Computed values

formula & symmetry & system & functional & density of electronic states g(E) within roughly 0.2 eV on either side of the Fermi level [states/eV per atom] \\
\hline
CaScPt2Al & I-4m2, #119 & (100) slab, 8.3 Å thick layer & HSE06 & 0.465 \\